| Crystal | Space group | Case | Method | Remark | Heat of solution of bulk ruthenium at the Mo-rich limit [eV] | Heat of solution of bulk ruthenium at the C-rich limit [eV] |
|---|---|---|---|---|---|---|
| MoC | #187 | Ru dopant on a C site (Ru_{C}), rich limits from the elemental reference phases or the onset of spontaneous vacancy formation, neglecting secondary compound phases | RPBE on r²SCAN geometries | not checked against measurements; may not be converged with the cell's size | 6.30 | 6.67 |